Calculated properties

orthorhombic V3B4(001) on a tetragonal AlInP2(100) [zincblende (110)] substrate | r2SCAN+rVV10 | shortest distance across: 2.15 Å | interface dipole: -0.559 eV